* amorphous In-Ga-Zn-O (In:Ga:Zn = 2:3:1), O atom (neighbours Ga at 1.94 Å (which has 5 O), In at 2.07 Å (6 O), In at 2.16 Å (6 O); 3.02 Å from the defect) at interstitial H (charge -1; as H on metal; nearest metals In at 1.8 Å, Ga at 1.9 Å, In at 2.5 Å, Zn at 2.6 Å and In at 3.2 Å): HSE06 on r²SCAN geometries (remark: such values missed their lab check; a learned potential made the glass; usually not the lowest form at this charge) ¹⁷O QCC (C_Q) 2.93 MHz, η (EFG) 0.55
* HfZrO4 (Cmmm), Be_Zr: HSE upper limit of the stable charge-state range 3 e, lowest stable charge state -2 e
* uptake of one C2H2O4 by aqueous [TeO(C2O4)(OH)3]⁻ to form [TeO(C2HO4)2(OH)3]⁻, ligand, in any protonation state: oxalate: LC-ωPBE-D3(BJ)/SMD//B3LYP-D4 with no outer waters (remark: not checked against measurements, and ωB97M-V/SMD's mean absolute error on binding constants is 9.3 log units) decimal logarithm of the equilibrium constant K at 25 °C -9.5
* H diffusion into the stepped Ru(10-15) surface, the most weakly bound atom of an adsorbed layer of 9.9 H atoms/nm² (10 per cell), with the others left on the surface, from its most stable site on the surface to that up to 2.15 Å deep: RPBE on rescaled rev-vdW-DF2 geometries (remark: not checked against measurements) overall electronic energy barrier (w/o ZPVE) 1.06 eV
* Pt/Cu(111) (single adatom, 3% biaxial tensile strain): transition-state theory on RPBE with r²SCAN+rVV10's prefactor (remark: not checked against measurements; only a scale, as the barrier is under 3 kT) hopping rate per path in the easiest direction at 25 °C 2.6e+11 s⁻¹, hopping rate per path in the easiest direction at 100 °C 3.9e+11 s⁻¹, hopping rate per path in the easiest direction at 250 °C 6.3e+11 s⁻¹, hopping rate per path in the easiest direction at 400 °C 8.2e+11 s⁻¹
* amorphous Ga2O3, one Ne atom, at one cell's lowest site, centred 2.41 Å from the nearest atom of the undisturbed glass, closest contact Ne to O 2.54 Å, at rest: r²SCAN+rVV10 (remark: a learned potential made the glass) harmonic wavenumber ν̃ of the highest-frequency guest mode in a rigid glass matrix 200 1/cm, 2nd highest harmonic frequency of the guest (host atoms fixed) 150 1/cm, 3rd highest harmonic frequency of the guest (host atoms fixed) 130 1/cm
* gaseous MoCl6, name: molybdenum hexachloride: G0W0@ωB97X-D3(BJ)//ωB97X-D3(BJ) (remark: not checked against measurements) IE of occupied level 7, numbered from the top with degenerate levels merged 25.1 eV, IE of occupied level 8, numbered from the top with degenerate levels merged 25.9 eV
* m-HfO2, N_O–S_O pair, charge 0, spin 1/2, on the O site with 4 Hf at a mean 2.20 Å and the O site with 3 Hf at a mean 2.08 Å, about C1 symmetry, nucleus: O with 4 Hf at 2.14 to 2.30 Å, 5.36 Å from the atom with the most spin: r²SCAN on HSE06 geometries (remark: this charge is never the stable one) integrated spin magnetization in the atom's Voronoi volume 0.017 electrons
* wurtzite AlN (P6_3mc), K_Al, net spin 0 μB at charge 0 and 1 μB at charge -1: HSE (remark: the spin is unsure; may be a broken-symmetry spin state; such values missed their lab check) E_rel (q = 0, from the q = -1 geometry) 0.76 eV, Huang-Rhys parameter for charge state 0, from the relaxed geometry of charge state -1 16, effective harmonic phonon energy of the q = 0 potential energy curve in the 0/-1 configuration coordinate diagram 39 meV, E_rel (q = -1, from the q = 0 geometry) 0.78 eV, Huang-Rhys parameter for charge state -1, from the relaxed geometry of charge state 0 16, effective harmonic phonon energy of the q = -1 potential energy curve in the 0/-1 configuration coordinate diagram 41 meV
* clean Mo(110), band of the rock of CH3 bonded to N (mixed with the antisymmetric N-C stretch of CH3 bonded to N; the 4th highest in wavenumber of 4 such; one mode per cell) at the reacting site after the step SiMe3(NMe2) → SiMe3* + NMe2*, 1.1 nm² cell: r²SCAN+rVV10 (remark: such values missed their lab check in r2SCAN+rVV10; the product may have lower forms) harmonic normal-mode frequency 1024 1/cm, harmonic frequency with H replaced by D 796 1/cm
* a regular Al-Sn bond near the interface of amorphous Al2O3 on SnO(001), 0.7 Å into the SnO from interface 1, total charge +1, reaction: Al-H-Sn → Al-Sn + H on a nearby anion: r²SCAN+rVV10 + harmonic transition-state theory (remark: one path at one site in one model; only H's modes are counted; no tunnelling; not checked against measurements) forward H/D kinetic isotope effect at 125 °C 2.2, forward H/D kinetic isotope effect at 400 °C 1.7, KIE (kH/kD) of the reverse reaction at 125 °C 4.6, KIE (kH/kD) of the reverse reaction at 400 °C 2.6
* amorphous In-Ga-Zn oxide (In:Ga:Zn = 2:1:2), Zn atom (bonded to 4 O; 2.72 Å from the defect) at an O vacancy holding two H (charge +2; as one H on metal and a hydroxyl; the missing O was bonded to 1 In, 1 Ga and 1 Zn; nearest metals Ga at 1.7 Å, In at 2.3 Å, Zn at 2.4 Å, In at 3.3 Å and Zn at 3.4 Å): r²SCAN (remark: such values missed their lab check; a learned potential made the glass) ⁶⁷Zn quadrupolar coupling constant C_Q 10.4 MHz, η (EFG) 0.53
* amorphous In-Ga-Zn-O (In:Ga:Zn = 1:2:1), In atom (with a share of the trapped electrons; neighbours O at 2.07, 2.14 and 2.18 Å; nearest metal In at 2.84 Å; 3.03 Å from the defect) at interstitial H (charge -1; as a hydroxyl; nearest metals Ga at 2.3 Å, Ga at 2.3 Å, Zn at 2.8 Å, Zn at 3.0 Å and In at 3.0 Å): HSE06 on r²SCAN geometries (remark: such values missed their lab check, which had only other elements; a learned potential made the glass; metals trap two of the electrons, and in HSE06 such forms are almost never as stable as charge +1; includes a lasting rearrangement of the glass) nuclear quadrupole interaction constant C_Q(¹¹⁵In) -357 MHz, η (EFG) 0.26
* Br-terminated Ge(100)-(2×1) (one Br per dimer atom), etch step H(g) → H (on the site's neighbour Ge), with the surface's Ge-Ge parted (the first reaction of H• near the Ge-Ge back bond of (*Ge)2(*GeBr)GeBr), 1.28 nm² cell: HSE06-D3(BJ)//r²SCAN+rVV10 (remark: its k-points omit Γ, so the gap may be too wide) calculated electronic band gap of the thin slab prior to the step, with surface states included 1.64 eV, energy of the highest occupied state of the initial slab, referenced to vacuum -6.30 eV, lowest unoccupied orbital energy of the initial slab on the absolute vacuum scale -4.66 eV, calculated band gap of the thin slab with adsorbed products, including surface states 0.87 eV
* aqueous cleavage of the Si-O bond of Si-OH at a corner of the cube Si8O12, whose other corners bear H (a cluster model of SiO2) by HF, 3 further explicit waters, etchant at 1 mol/L, an alternative to the lowest path found, associative path: ωB97M-V/SMD//B3LYP-D4 (remark: this method missed its lab check) activation free energy at 25 °C (largest rise from the reactants or any earlier minimum) 66.7 kJ mol⁻¹
* β-Si3N4(0001) with NH2 and NH coverages of 6.0 and 6.0 nm⁻², band of the symmetric N-H stretch of weakly hydrogen-bonded NH2 bonded to Hf and Si (one mode per cell) at the reacting site before the step N-H* + N-HfCl3* → (N)2HfCl2* + HCl (earlier: HfCl4 binds at N-H and loses Cl as HCl), 1.5 nm² cell: r²SCAN+rVV10 (remark: not checked against measurements) absolute IR intensity A per cell (E-field perpendicular to the surface) 0.0 km/mol
* SiO2 on Si(001) (model 3), Si dangling bond (backed by three Si, a model of the Pb1 centre) near the interface, 1.0 Å into the Si from interface 1, total charge -1, reaction: Si-H → bare Si + H in a nearby bond: r²SCAN (remark: one path at one site in one model; the bonds that change differ from those named; only H's modes are counted; the same calculation in HSE06 missed its lab check) ΔE_ZPE‡ (forward, H) -0.140 eV, zero-point correction to the forward migration or reaction barrier for ²H -0.099 eV, ZPE(transition state) − ZPE(final state) for hydrogen -0.104 eV, zero-point correction to the reverse barrier with deuterium -0.074 eV, zero-point energy of the products minus that of the reactants, with hydrogen -0.036 eV, zero-point energy contribution to ΔE of reaction, with deuterium -0.025 eV
* amorphous InGaO_x (In/Ga = 1/5), O atom (bonded to 1 In and 2 Ga; 2.76 Å from the defect) at an O vacancy (charge +2; the missing O was bonded to 1 In and 2 Ga; nearest metals Ga at 2.1 Å, Ga at 2.4 Å, In at 2.5 Å, Ga at 3.6 Å and Ga at 3.6 Å): r²SCAN (remark: not checked against measurements; a learned potential made the glass; includes a lasting rearrangement of the glass; without the cell's charged background, about 0.2 eV higher per unit of positive charge; with the core hole its sign may differ) O 1s binding energy shift without final-state effects, relative to the O average in the defect-free film 0.24 eV, initial-state O 1s core-level binding energy shift relative to the same atom in the defect-free structure 0.01 eV
* LiF (100) surface, ligand transfer F* + BF2Cl → Cl* + BF3, which hands Cl to a top Li atom (originally bonded to 5 F), 1.18 nm² cell: HSE06-D3(BJ)//r²SCAN+rVV10 (remark: not checked against measurements; the product has a lower form) energy of the separated products relative to the separated reactants 1.18 eV, desorption energy of the gaseous reaction product 1.00 eV
* reaction Co(tmeda)Cl2* → CoCl2* + tmeda* on Co/Si-terminated CoSi(100) precovered with 5.1 CH3 per nm², 1.56 nm² cell, tmeda: tetramethylethylenediamine: harmonic transition-state theory on r²SCAN+rVV10//rev-vdW-DF2 (remark: the same calculation in rev-vdW-DF2 missed its lab check on clean surfaces' barriers; the energy of spin polarization is rev-vdW-DF2's; no saddle was found on the path; the slab's lower magnetic state isn't used; may be too fast, as any rise to the separated fragments isn't counted; may be off by tenths of an eV, from the treatment of spin) log10(kf/s⁻¹) at 200 °C 10.2, log10(kf/s⁻¹) at 300 °C 11.0, log10(kf/s⁻¹) at 400 °C 11.6
* 3C-SiC (F-43m), Mg_Si, 3C polytype, charge +1, spin 3/2, about Td symmetry: r²SCAN on HSE06 geometries sum of C atomic spin populations 2.79 electrons, sum of Mg atomic spin populations 0.15 electrons, sum of Si atomic spin populations 0.06 electrons
* alpha-Al2O3 (R-3c), Hf on Al's site next to Mg on Al's site, charge -1, spin 1/2, about C3 symmetry, nucleus: Mg with 6 O at 1.96 to 2.13 Å, part of the defect, 2.78 Å from the atom with the most spin: DD-PBE0 on HSE06 geometries ²⁵Mg quadrupolar coupling constant CQ 4.18 MHz, integrated spin magnetization in the atom's Voronoi volume 0.013 electrons
* silicon diffusion along the CSL heterointerface of Cu(111) and β-phase Si3N4(0001), matched at 9:1 surface cells, rotated by 0°, Si3N4 strained by -0.3% and -0.3%: RPBE (remark: the same calculation in r2SCAN missed its lab check; an idealized interface) relative energy of substitutional Si, referenced to the most stable Si state there 0.00 eV, energy of the Si–vacancy pair on the Cu lattice sites above the Si ground-state configuration there 0.34 eV, energy difference between the Si interstitial or interstitialcy and the most stable state of Si there 0.32 eV
* 2H-MoS2:Cl (P63/mmc, [Cl] = 3.7×10²⁰ cm⁻³, 1% of S sites), bulk layered crystal, periodic array of neutral dopants, at the undoped r2SCAN+rVV10 lattice, site symmetry m, no spin-orbit coupling: LAK on r²SCAN+rVV10 geometries (remark: not checked against measurements; another form is close in energy, and other methods may prefer it) rms electron–defect scattering matrix element of the dopant multiplied by supercell volume Ω, for q = 0.79 Å⁻¹ at 0.01 eV from the conduction band edge 45 eV Å³
* amorphous InGaO_x (In/Ga = 2/1), O atom (neighbours Ga at 1.96 Å (which has 5 O), In at 2.08 Å (6 O), In at 2.08 Å (5 O); 2.61 Å from the defect) at an O vacancy holding one H (charge +1; as H on metal; the missing O was bonded to 4 In; nearest metals In at 2.2 Å, In at 2.2 Å, In at 2.4 Å, In at 2.6 Å and In at 3.6 Å): r²SCAN (remark: such values missed their lab check; a learned potential made the glass) ¹⁷O QCC (C_Q) 5.07 MHz, η (EFG) 0.10
* adatom on Co(0001), reaction Co* + 2 Hhfac(g) → Co(hfac)2(g) + H2(g) at the added Co atom (originally bonded to 3 Co), 1.31 nm² cell: r²SCAN+rVV10 (remark: not checked against measurements; another spin state is close in energy) overall reaction energy per atom removed -0.79 eV
* Si(111) with a monolayer of H (one on each outermost Si atom), etch step H(g) → H (on the site's neighbour Si), with none of the surface's bonds parted (the first reaction of H• near the Ge-Si back bond of (*Si)GeH2(OH)), 1.15 nm² cell: r²SCAN+rVV10 new Si-H bond length in the product 1.58 Å
* hydroxylated bixbyite Y2O3(111) with 3.1 bridging OH/nm², reaction O-H* + O-Y(C5H5)2* → (O)2Y(C5H5)* + CpH (later ligand exchange; following O-H* + YCp3 → O-Y(C5H5)2* + CpH; the grafted Y is bonded to one O and one OH of the surface), 1.94 nm² cell: r²SCAN+rVV10 (remark: this method missed its lab check on barriers) activation energy 1.80 eV, activation energy of the reverse reaction starting from the adsorbed products 0.12 eV
* amorphous InGaO_x (In/Ga = 3/1), hydroxyl's O at interstitial H (charge +1): r²SCAN ΔSCF (remark: a learned potential made the glass; some sites aren't minima in HSE06; some sites include a lasting rearrangement of the glass) 1-standard-deviation spread of the O 1s XPS chemical shift over 33 sites 0.38 eV
* aqueous cleavage of the Si-O bond of Si(CH3)2-O in the ring Si(CH3)2O(SiH2O) (a cluster model of a low-k organosilicate) by HF, 3 further explicit waters, etchant at 1 mol/L, associative path: ωB97M-V/C-PCM//B3LYP-D4 (remark: this method missed its lab check; the change with temperature is unreliable; a structure keeps a stray imaginary mode) log10 of the Eyring rate constant per bond (s⁻¹) at 80 °C and 1 M etchant 4.2
* amorphous Ga-Zn oxide (Ga:Zn = 1:2), Zn atom (bonded to 3 O and 1 H; to 4 O without the defect; 1.62 Å from the defect) at interstitial H (charge -1; as H on metal; nearest metals Zn at 1.6 Å, Zn at 1.6 Å, Ga at 3.0 Å, Zn at 3.5 Å and Zn at 3.6 Å): r²SCAN (remark: such values missed their lab check; a learned potential made the glass; usually not the lowest form at this charge; includes a lasting rearrangement of the glass) ⁶⁷Zn quadrupolar coupling constant C_Q 33.5 MHz, η (EFG) 0.20
* hydroxyl-covered monoclinic ZrO2(-111) with a bridging OH density of 4.5 × 10¹⁴ cm⁻², surface Zr atom (bonded to 6 O, and to O of the adsorbate; 1.3 Å below the adsorbate-free surface's top heavy atom) beside reacted dicobalt hexacarbonyl tert-butylacetylene (rearranged), coverage 0.75 per nm²: r²SCAN ΔSCF on r²SCAN+rVV10 geometries (remark: its lab check passed, but had no case like this; its calibration, in a metal, may not carry over; other products may be lower; less sure for a transition metal in a compound) Zr 3d5/2 core ionization energy (relative to the vacuum level of the surface with no adsorbate, calibrated using one experimental peak) 186.20 eV